When CH3C(N)NC adsorbed on Ir(111) is calculated with rev-vdW-DF2, the closest C(ads)–Ir(surf) contact is 2.05 angstrom, the closest N(ads)–Ir(surf) contact is 2.02 angstrom, the r_max(C–N), adsorbate-internal bonds is 1.41 angstrom, the intra-adsorbate C–C bond length is 1.49 angstrom and the r_max(C–H), adsorbate-internal bonds is 1.10 angstrom.